compound & space group & system & functional & remark & result \\
\hline
CH$_3$CCH(a) → CH$_3$CC(a) + H(a) on the Al-terminated (001) face of θ-CuAl$_2$ & - & - & optB88-vdW//rev-vdW-DF2 & not checked against measurements; the surface itself rearranges & reaction energy for separately adsorbed reactants and products 0.83 eV \\
O⁺ fragment ion production via e⁻ + ScO(OH) → Sc(OH) + O⁺ + 2e⁻ in the gas phase & - & - & r²SCAN-D4//ωB97X-D3(BJ) & not checked against measurements & thermodynamic energy threshold E$_{thr}$ at 0 K 20.64 eV \\
alpha-alumina & - & sodium interstitial, defect charge +1, concentration 1e20 cm⁻³, carrier-phonon scattering not included & HSE06 (partly with r²SCAN force constants) + T-matrix and Boltzmann transport & the same calculation in r2SCAN missed its lab check on dopants that give free carriers; the defect's scattering is probably a little low & mean phonon scattering rate at 2 THz due solely to defect-induced IFC changes 0.27 ns⁻¹; mean phonon scattering rate at 3 THz due solely to defect-induced IFC changes 1.5 ns⁻¹; mean phonon scattering rate at 4 THz due solely to defect-induced IFC changes 5.1 ns⁻¹; mean phonon scattering rate at 6 THz due solely to defect-induced IFC changes 42 ns⁻¹; mean phonon scattering rate at 8 THz due solely to defect-induced IFC changes 130 ns⁻¹; mean phonon scattering rate at 12 THz due solely to defect-induced IFC changes 170 ns⁻¹ \\
methylated amorphous SiO$_2$ with 2.8 Si-CH$_3$/nm² and 1.4 OH/nm² (model of SiOCH) & - & reaction O-H* + Hf(NMe2)4 → O-Hf(NMe2)3* + HNMe2 (Hf(NMe2)4 = tetrakis(dimethylamido)hafnium) at a full inhibitor layer of bis(dimethylamino)dimethylsilane (bound by SiMe2(NMe2)2 + H* → SiC4H12N* + C2H7N; 0.7 per nm²), slab cell with a surface area of 1.45 nm² & HSE06-D3(BJ)//r²SCAN+rVV10 & not checked against measurements; one patch of a glass that a learned potential made; the slab may have a lower form; the top may be a constrained point on the way into the layer & ΔE$_{TS}$ (vs. separated reactants) -0.40 eV \\
free-standing HfO$_2$ slab (parent phase: polar orthorhombic Pca21, orientation: (011), cation layers: 8) & - & polar c axis, coverage of 3 H$_2$O per 37 Å² on each face & r²SCAN+rVV10 & not checked against measurements; sensitive to the arrangement of H; the k-mesh can miss a band edge & EA (bulk band edge, positive polar face) 0.42 eV; electron affinity χ of the negatively poled surface, referenced to the bulk conduction band minimum 2.92 eV \\
wurtzite gallium nitride & P6$_3$mc & cobalt interstitial, charge +1, spin 1, about C3v symmetry, nucleus: N with 4 Ga at 1.96 to 2.00 Å, 2.41 Å from the atom with the most spin, mean of 3 alike & HSE & - & isotropic ¹⁴N hfcc 9.09 MHz; ¹⁴N dipolar HFCC A$_{dip}$ (A∥ = A$_{iso}$ + 2A_dip) 1.15 MHz; C$_Q$(¹⁴N) -0.44 MHz; asymmetry of the EFG tensor 0.05; ∫(ρ↑ − ρ↓) dV over the atom's Voronoi cell 0.033 electrons; net s-electron spin within the atom's projector augmented-wave sphere 0.006 electrons \\
Pt(MeCp)Me3 adsorbed on bare amorphous InGaZnO4 & - & adsorbed as the whole molecule, 0.86 per square nanometre & ωB97M-V//r²SCAN+rVV10 & not checked against measurements; one small patch, and a learned potential made the glass & E$_{ads}$ (negative for stable adsorption) -1.50 eV \\
monoclinic Al$_7$BN$_8$ & Cm & tantalum incorporated on the boron sublattice, alloy with ordered site occupancies & DD-RSH-CAM & a further charge may be stable & most positive thermodynamically stable charge state 2 e \\
substitutional Ru on the Ni site in amorphous Ni$_{50}$Zr$_{50}$ & - & site average & r²SCAN & not checked against measurements; a learned potential made the glass; only 2 sites gave a value & substitutional defect formation energy (bulk Ru and bulk Ni reservoirs) -0.22 eV \\
amorphous Ga-Zn oxide (Ga:Zn = 5:1) & - & O atom (bonded to 2 Ga and 1 Zn at 1.81 to 1.94 Å) (the lower in coupling of 2 such), defect-free, quenched sample 1 & r²SCAN & such values missed their lab check; a learned potential made the glass & C_Q(¹⁷O) -4.79 MHz; asymmetry η$_Q$ of the quadrupole coupling tensor 0.83 \\
reaction MoCp2Cl2* + BH2* → MoCp2Cl* + BH2Cl* on Mo(110) & - & - & optB88-vdW//rev-vdW-DF2 & this method puts whole depositions too far uphill & reaction energy for separately adsorbed reactants and products -2.19 eV \\
2H polytype of WSe$_2$ (P63/mmc) with niobium replacing 12.5% of the tungsten (2.0×10²¹ dopant atoms per cm³) & - & bulk layered host at its undoped r2SCAN+rVV10 lattice constants, regularly spaced neutral dopants, without spin-orbit effects & r²SCAN on r²SCAN+rVV10 geometries & not checked against measurements & change in energy on doping of the lowest level arising from the conduction band edge splitting 0.076 eV; CB-edge spectral weight in the lowest split level 85 %; energy shift on doping of the second-lowest component of the split conduction band minimum 0.165 eV; spectral weight of the second-lowest level of the split conduction band edge 10 % \\
orthorhombic TiSi$_2$ (titanium disilicide) & Cmcm & disorder due to antisite defects, LRO parameter 0.91, ordered = 1, random = 0 & GGA-PBEsol & - & r.m.s. atomic displacement √⟨u²⟩ relative to the lattice sites 0.15 Å; largest principal strain against the perfect crystal at equal volume (in any cell, uncertain by up to 2 points) 1.1 % \\
oxidation of the Ge–H bond in the Ge cluster model GeH(GeH$_3$)(OH)-H by H$_2$O$_2$ in aqueous solution & - & oxidation by a one-step mechanism, 1 mol dm⁻³ etchant, 3 explicit water molecules added & LC-ωPBE-D3(BJ)/SMD//B3LYP-D4 & this method missed its lab check; the change with temperature is unreliable; B3LYP-D4 and ωB97M-V disagree, so the saddle may be misplaced; ωB97M-V's barriers for Ge and SiGe are far above those from measured etch rates & log10(k$_{Eyring}$/s⁻¹) per bond at 80 °C with 1 mol/L etchant -15.8 \\
amorphous mixed oxide of indium, gallium and zinc in the atomic proportions 3:1:1 & - & O vacancy holding one H (charge 0; as H on metal; the missing O was bonded to 3 In; nearest metals In at 1.9 Å, In at 2.1 Å, In at 2.5 Å, Zn at 2.6 Å and In at 3.6 Å) & r²SCAN & not checked against measurements; a learned potential made the glass; this form is never the stable one in HSE06 & RMS field spread σ$_B$ of the whole In, Ga and H EPR hyperfine pattern about its center of gravity 314.1 mT; second-moment width √M$_2$ of the full In, Ga and H ESR hyperfine envelope omitting the nucleus with the largest share of M$_2$ 175.3 mT; participation ratio P of the spin distribution (~170-atom cell, whole cell = 1) 0.048 \\
stepwise complex formation equilibrium [PtCl4(H2O)2] + Cl⁻ ⇌ [PtCl5(H2O)]⁻ + H2O in aqueous medium & - & - & LC-ωPBE-D3(BJ)/SMD//B3LYP-D4 with no outer waters & the same calculation in ωB97M-V/SMD missed its lab check; the method's mean absolute error on like measurements is 8.8 log units & log₁₀ K$_{bind}$ (25 °C) 12.9 \\
B-doped layered hexagonal Al$_{0.67}$Sc$_{0.33}$N (8.33% of cation sites, layers held flat) & - & epitaxial constraint: wurtzite-phase (0001), biaxial strain -3%, single quasirandom configuration, Al$_{28}$Sc$_{16}$B$_4$N$_{48}$ & HSE06 on r²SCAN+rVV10 geometries & not checked against measurements & E$_{VBM}$ − E$_{VBM}$(wurtzite film), aligned at the anions 0.18 eV; anion-aligned CBM shift from the wurtzite film -0.33 eV \\
amorphous mixed oxide of indium, gallium and zinc in the atomic proportions 4:2:3 & - & In atom (with a share of the trapped electrons; neighbours O at 2.17, 2.20, 2.26 and 2.28 Å; nearest metal In at 3.18 Å; 5.02 Å from the defect) at interstitial H (charge -1; as a hydroxyl; nearest metals Zn at 2.5 Å, In at 2.7 Å, In at 2.7 Å, In at 2.9 Å and Ga at 3.1 Å) & r²SCAN & not checked against measurements; a learned potential made the glass; it may ionize in a larger cell; metals trap two of the electrons, and in HSE06 such forms are almost never as stable as charge +1; without the cell's charged background, about 0.2 eV higher per unit of positive charge; with the core hole its sign may differ & In 1s binding energy shift in the initial-state approximation, relative to the In mean in the pristine film 0.28 eV; In 1s BE shift (initial state only, same atom, defective minus pristine) 0.28 eV \\
gas-phase reaction W(NtBu)2Me2 → W(NtBu)2Me + Me & - & - & PBE0-D3(BJ) & - & length of the W-C bond to the dissociating ligand before dissociation 2.121 Å; total bond order to the leaving ligand (Wiberg-Mayer analysis) 0.84; relaxed force constant of the bond that breaks 233 N/m; q$_{Bader}$(LG), reactant (LG = leaving group) -0.43 e; ΔE$_{elec}$ for dissociation into unrelaxed fragments 377 kJ mol⁻¹ \\
SiGe:Bi (F-43m, N_Bi = 3.7×10²⁰ cm⁻³, 1.56% of Si sites) & - & ordered alloy, neutral dopants in a periodic supercell, undoped r2SCAN lattice parameters, without SOC & LAK on r²SCAN geometries & not checked against measurements & Fermi energy E$_F$ above the conduction-band minimum (CBM) 0.118 eV \\
the gas-phase insertion PtCl2(CO)2 + SiCl2 → Pt(SiCl3)Cl(CO)2 & - & - & PW6B95-D3(BJ)//ωB97X-D3(BJ) & the same calculation in ωB97M-V missed its lab check on transition metals' reaction enthalpies & ΔH$_r$(T = 298 K) -259.7 kJ mol⁻¹ \\
gas-phase SiH$_2$Cl$_2$ activation by Ni(CO)$_3$ through oxidative addition to yield NiH(SiHCl$_2$)(CO)$_3$ & - & - & ωB97X-D3(BJ) & the bond is only partly broken in the product & ΔS$_{rxn}$ at 298 K and 1 bar -155.0 J/(mol K); ΣZPE(products) − ΣZPE(reactants) 4.1 kJ mol⁻¹ \\
otherwise clean Ge(001)-(2×1) surface & - & reaction SiH2* → SiH* + H* (decomposition of an adsorbed fragment; the group's H moves to a surface Ge atom that is bonded to its site) bridging neighbouring atoms of two dimers in one row (Ge and Ge), lateral cell area of 2.56 nm² & r²SCAN+rVV10 & - & d(H–Ge) at the TS (bond formed) 1.66 Å; R(Si-H) in the transition-state geometry, bond broken 2.11 Å; lower bound on the TS imaginary frequency 539 cm-1 \\
amorphous In-Zn-O with In:Zn = 1:1 & - & Zn atom (neighbours O at 1.98, 2.00, 2.01, 2.08 and 2.47 Å; H at 1.70 Å; nearest metal Zn at 2.89 Å; 1.7 Å from the defect) at interstitial H (charge 0; as H on metal; nearest metals Zn at 1.7 Å, In at 2.1 Å, In at 2.4 Å, In at 3.0 Å and In at 3.3 Å) & LAK on r²SCAN geometries & a learned potential made the glass; the structure isn't a minimum in HSE06; the isotropic part lacks core polarization; this form is never the stable one in HSE06 & ⁶⁷Zn Fermi contact coupling constant -63.0 MHz; smallest-magnitude ⁶⁷Zn A-tensor principal component -48.1 MHz; intermediate-magnitude ⁶⁷Zn A-tensor principal component -54.4 MHz; principal ⁶⁷Zn hyperfine coupling constant of largest magnitude -86.6 MHz \\
(111) facet of Al$_3$Sc, Al/Sc-terminated, with adsorbed NH & - & lateral cell area: 1.16 nm² & rev-vdW-DF2 & - & surface work function at 0.9 adsorbates/nm² 4.21 eV; Bader net charge per adsorbed species (mean) at 0.9/nm² -1.56 e; surface work function at 3.4 adsorbates/nm² 3.64 eV; Bader net charge per adsorbed species (mean) at 3.4/nm² -1.59 e; surface work function at 5.2 adsorbates/nm² 3.17 eV; Bader net charge per adsorbed species (mean) at 5.2/nm² -1.58 e \\
I atom transfer from adsorbed SiClI$_3$ to the Si-terminated NiSi$_2$(111) surface, leaving SiClI$_2$* & - & - & rev-vdW-DF2 & not checked against measurements & reaction energy for separately adsorbed reactants and products -1.27 eV \\
tBuNH2 adsorbed on bare W(110) & - & adsorbed as the whole molecule, 0.88 per square nanometre & r²SCAN+rVV10 in VASP & this method missed its lab check & E$_{ads}$ (negative for stable adsorption) -1.61 eV \\
a-In$_2$O$_3$ & - & O atom (bonded to 4 In; 3.42 Å from the defect) at interstitial H (charge +1; as a hydroxyl; nearest metals In at 2.6 Å, In at 2.6 Å, In at 2.8 Å, In at 2.8 Å and In at 3.5 Å) & HSE06 on r²SCAN geometries & such values missed their lab check; a learned potential made the glass & C_Q(¹⁷O) -2.08 MHz \\
interstitial H near the Si(001)/Si$_3$N$_4$ interface & - & 7.2 Å from interface 1 into the Si, q = +1: bonded to 2 Si, q = -1: bonded to 1 Si & r²SCAN & one site in one model; the same calculation in HSE06 missed its lab check & defect effective U parameter centered on charge state 0 -0.13 eV \\
atomic H adsorbed on bare α-MoO3(010) & - & coverage 0.77 per nm² & r²SCAN+rVV10 & - & Q$_{Bader}$(adsorbate), net 0.60 e; vacuum level shift ΔE$_{vac}$ due to adsorption -0.02 eV; unsigned net spin moment of the adsorbate by Hirshfeld population analysis 0.00 μB \\
zincblende aluminum antimonide & - & arsenic incorporated on the antimony sublattice, neutral charge state & GGA-PBEsol & - & nearest-neighbor As–Al distance (4 Al atoms) 2.52 Å; stretching force constant between arsenic and each of its 4 nearest aluminum atoms 4.5 eV/Å² \\
the gas-phase dissociative ionization e⁻ + nPrCOOH → CH3CH2CH2CO2⁺ (as loosely held pieces) + H + 2 e⁻ & - & parent molecule: butyric acid & B2GP-PLYP-D3(BJ)//ωB97X-D3(BJ) & this method's mean absolute error is over its lab check's limit & thermodynamic energy threshold E$_{thr}$ at 0 K 10.73 eV \\